{"compound": "Zr2Nb3C2N3", "space_group": "R3m", "system": "-2% biaxial strain in the (11-20) plane", "method": "r2SCAN meta-GGA", "density of states within about 0.2 eV of the Fermi level [states/eV per atom]": 0.321, "energy relative to the unstrained cell [meV/atom]": 17.46, "mean in-plane stress, positive in tension [GPa]": -12.33}
{"compound": "C1 Hf2 N2 Ti1", "space_group": "I4mm, #107", "system": "(001) in-plane biaxial strain of +0.5%", "method": "DFT (PBEsol)", "density of states within about 0.2 eV of the Fermi level [states/eV per atom]": 0.321, "energy relative to the unstrained cell [meV/atom]": 1.097, "mean in-plane stress, positive in tension [GPa]": 3.214}
{"compound": "CdZnO2", "space_group": "R-3m", "method": "DFT (PBEsol)", "density of states within about 0.2 eV of the Fermi level [states/eV per atom]": 0.014, "shear modulus (Hill average) [GPa]": 50.79, "Young's modulus (Hill average) [GPa]": 138.1, "energy relative to the R3m structure [meV/atom]": 10.26, "Poisson's ratio (Hill average)": 0.359, "longitudinal speed of sound in a polycrystal [km/s]": 5.465}
{"compound": "Co1 Ga1 Hf1", "space_group": "P-62m, #189", "system": "(10-10) in-plane biaxial strain of -3%", "method": "DFT (PBEsol)", "density of states within about 0.2 eV of the Fermi level [states/eV per atom]": 0.693, "energy relative to the unstrained cell [meV/atom]": 25.08, "mean in-plane stress, positive in tension [GPa]": -9.480}